{"formula": "TaNbO5", "sg": "Pmc21", "case": "-1.5% biaxial strain in the (010) plane", "xc": "RPBE", "me* [m_0]": 0.78}
{"formula": "C7Si", "sg": "P3m1", "xc": "DFT (PBEsol)", "me* [m_0]": 0.63}
{"formula": "ZrSi2O6", "sg": "C222", "xc": "DFT (LDA)", "me* [m_0]": 0.57}
{"formula": "ordered Mg0.8Zn0.2O", "sg": "I4/m", "xc": "PBEsol+U", "me* [m_0]": 0.33}
{"formula": "27R-carborundum", "case": "+1.6% uniaxial strain along [11-20]", "xc": "GFN1-xTB (tight binding)", "me* [m_0]": 0.58, "measured": "unstrained SiC (phase not stated): electron mass 0.6 m_e (mean value)"}
{"formula": "MgSn2O3", "case": "free-standing 2D crystal, +4% uniaxial strain along a shortest lattice vector", "xc": "DFT (LDA)", "me* [m_0]": 0.87}
{"formula": "MgZn5O6", "sg": "P31m", "xc": "DFT (LDA)", "me* [m_0]": 0.18}
{"formula": "TiS2 (titanium disulphide)", "case": "free-standing 2D crystal, on the lattice of SnS2", "xc": "WC+SOC", "me* [m_0]": 0.24}
{"formula": "HfSn3Se6S2", "case": "sheet, -0.75% biaxial strain in its plane", "xc": "DFT (PBE)", "remark": "doubtful: the gap is so narrow that the bands may be inverted", "me* [m_0]": 0.35}
{"formula": "CsMgF3", "sg": "Pm-3m", "xc": "WC", "me* [m_0]": 0.43}
{"formula": "NaMgBO3", "sg": "C2/c", "case": "+0.5% uniaxial strain along [100]", "xc": "GLLB-SC", "me* [m_0]": 0.52}
{"formula": "K4Cl3Br", "sg": "R-3m", "case": "+2% biaxial strain in the (0001) plane", "xc": "RPBE+D3", "me* [m_0]": 0.44}
{"formula": "Pb2LaNbO6", "sg": "Pmm2", "case": "-3% uniaxial strain along [001], other dimensions held", "xc": "DFT (PBE)", "me* [m_0]": 0.41}
{"formula": "Cs2RbI3", "sg": "I4/mmm", "xc": "DFT (PBEsol)", "me* [m_0]": 0.34}
{"formula": "SnZnSe2", "case": "sheet", "xc": "DFT (PBE)", "remark": "doubtful", "me* [m_0]": 0.17}
{"formula": "ordered Sn0.5Si0.5O2", "sg": "I41/a", "xc": "optB88-vdW", "me* [m_0]": 0.27}
{"formula": "PbGeTi2O6", "sg": "P4/mmm", "xc": "DFT (PBE)", "remark": "doubtful", "me* [m_0]": 0.63}
{"formula": "ordered Sn0.5Ge0.5Se0.5Te0.5", "sg": "R3m", "case": "+1.12% shear strain between [0001] and [1-100]", "xc": "DFT (PBE)", "me* [m_0]": 0.25}
{"formula": "TiWO5", "sg": "Cc", "case": "+2.4% biaxial strain in the (100) plane, other dimensions held", "xc": "PBE+U", "remark": "doubtful", "me* [m_0]": 1.31}
{"formula": "ordered Ga0.25Al0.75N", "sg": "P-4m2", "xc": "DFT (PBEsol)", "me* [m_0]": 0.37}
{"formula": "Na3VP2Cl2", "sg": "Fmm2", "xc": "DFT (PBE)", "remark": "doubtful", "me* [m_0]": 3.46}
{"formula": "scheelite-type AgTcO4", "sg": "I41/a", "case": "at 3 GPa", "xc": "DFT (PBEsol)", "me* [m_0]": 0.99}
{"formula": "HfSnS4", "sg": "Imma", "xc": "DFT (r2SCAN)", "me* [m_0]": 0.24}
{"formula": "PbAl2S4", "sg": "Cccm", "case": "-1% biaxial strain in the (001) plane", "xc": "DFT (LDA)", "me* [m_0]": 0.48}
{"formula": "ZrSiO4 (zirconium(IV) silicate)", "sg": "P-4m2", "case": "on the lattice of ZrTiO4", "xc": "LAK", "me* [m_0]": 0.31}
{"formula": "ordered Sn0.2Si0.8C", "sg": "P3m1", "xc": "GFN1-xTB (tight binding)", "me* [m_0]": 0.75}
{"formula": "In2GaAlO6", "sg": "R3", "xc": "DFT (PBEsol)", "me* [m_0]": 0.23}
{"formula": "Sn4Se5S3", "sg": "Cm", "case": "-1% biaxial strain in the (010) plane", "xc": "DFT (r2SCAN)", "me* [m_0]": 0.35}
{"formula": "ordered Sc0.6Al0.4N", "sg": "R-3m", "xc": "WC", "me* [m_0]": 0.32}
{"formula": "KLiNb2O6", "sg": "R3m", "case": "+1.6% biaxial strain in the (0001) plane, other dimensions held", "xc": "DFT (PBE)", "me* [m_0]": 1.75}
{"formula": "ordered In0.2Al0.8N", "sg": "R-3m", "case": "-2.25% biaxial strain in the (0001) plane", "xc": "AM05", "me* [m_0]": 0.56}
{"formula": "baddeleyite (zirconium(IV) oxide)", "xc": "DFT (PBE)", "me* [m_0]": 1.68}